PBEsol gives B2 FeAl (+1.6% biaxial strain in the (001) plane, other dimensions held) a total magnetic moment per atom of 0.36 μB/atom. PBEsol gives alpha-Pt<sub>2</sub>Si (+3.6% biaxial strain in the (110) plane, other dimensions held) a mean nearest-neighbour (NN) spacing of 2.525 Å, a distance from platinum to the closest atom in its first coordination shell of 2.525 Å and a longest Pt bond length in the first coordination shell of 3.083 Å.